First-principles data

When single Zn atom on free-standing ML h-BN with an B-rich 5-7 tilt grain boundary (B-B bonds, misorientation 21.8°) (at the highest point of the minimum-energy path through the sheet) is calculated with r²SCAN+rVV10, the vertical displacement from the sheet midplane, upward positive is 0.39 angstrom, the Q_B(Zn) is 0.66 e, the site-projected moment of Zn (Hirshfeld scheme) is 0.00 μB, the net spin moment is 0 μB, the shortest Zn–N distance d_min is 1.80 angstrom and the shortest Zn–B distance d_min is 1.86 angstrom.
When one Ru atom on unsupported monolayer h-BN with one missing N atom (relaxed adsorption geometry, approach from above) is calculated with r²SCAN+rVV10 (remark: this method missed its lab check), the vertical displacement from the sheet midplane, upward positive is 1.53 angstrom.
When one Li atom on a free-standing trigonal-prismatic (1H) MoS2 monolayer missing two adjacent S atoms from its upper face (relaxed adsorption geometry, approach from above) is calculated with r²SCAN+rVV10 (remark: this method missed its lab check), the vertical displacement from the sheet midplane, upward positive is 2.45 angstrom.
When single Sb atom on free-standing ML h-BN with an B-rich 5-7 tilt grain boundary (B-B bonds, misorientation 21.8°) (at the highest point of the minimum-energy path through the sheet) is calculated with r²SCAN+rVV10, the vertical displacement from the sheet midplane, upward positive is 0.21 angstrom, the Q_B(Sb) is 0.48 e, the site-projected moment of Sb (Hirshfeld scheme) is 0.08 μB, the net spin moment is 1 μB, the shortest Sb–N distance d_min is 1.98 angstrom and the shortest Sb–B distance d_min is 2.04 angstrom.
We ran r²SCAN+rVV10 on single Ru atom on freestanding monolayer 1H-MoSe2 with one Mo and three adjacent Se atoms removed from the upper face (as adsorbed, bottom-side approach) (remark: this method missed its lab check) and found that its vertical displacement from the sheet midplane, upward positive is -0.22 angstrom.
When one Mg atom on free-standing monolayer GaSe with one Se vacancy in the upper face (at its deepest site) is calculated with r²SCAN+rVV10, the vertical displacement from the sheet midplane, upward positive is -1.60 angstrom, the Q_B(Mg) is 1.61 e, the site-projected moment of Mg (Hirshfeld scheme) is 0.00 μB, the net spin moment is 0 μB and the shortest Mg–Se distance d_min is 2.49 angstrom.
We ran rev-vdW-DF2 on single Al atom on unsupported 1H-phase TaS2 monolayer with one substitutional O at an upper-face S site (relaxed adsorption geometry, approach from above) (remark: the same calculation in r2SCAN+rVV10 missed its lab check) and found that its vertical displacement from the sheet midplane, upward positive is 2.92 angstrom.
We ran r²SCAN+rVV10 on single Zn atom on freestanding GaSe monolayer with one Se vacancy in the top Se layer (relaxed adsorption geometry, approach from above) (remark: this method missed its lab check) and found that its vertical displacement from the sheet midplane, upward positive is 4.54 angstrom.